DFT results

Within r2SCAN, Sc2NbWC3H (space group R3m, No. 160) is found to have a r2SCAN work of adhesion to Mg(0001) of 3.32 J/m^2 and a wetting ratio with the magnesium (0001) surface calculated using the r²SCAN meta-GGA of 2.72.
Within r2SCAN, yttrium scandium boride (YSc2B6) (space group P6/mmm, No. 191) (partner: Mg(0001)) is found to have a r2SCAN work of adhesion to Mg(0001) of 1.24 J/m^2, a wetting ratio with the magnesium (0001) surface calculated using the r²SCAN meta-GGA of 1.01 and an interface energy γ_int with the (0001) face of magnesium from r²SCAN of 2.06 J/m^2.
holmium cobalt nickel boride (HoCoNi2B2) (space group Cmmm, No. 65) (partner: Mg(0001)) was studied in r2SCAN, where its r2SCAN work of adhesion to Mg(0001) equals 2.89 J/m^2 and its wetting ratio with the magnesium (0001) surface calculated using the r²SCAN meta-GGA equals 2.37.
LaMg2Si2 (space group P4/mmm) (partner: Mg(0001)) was studied in r2SCAN, where its r2SCAN work of adhesion to Mg(0001) equals 1.31 J/m^2 and its wetting ratio with the magnesium (0001) surface calculated using the r²SCAN meta-GGA equals 1.08.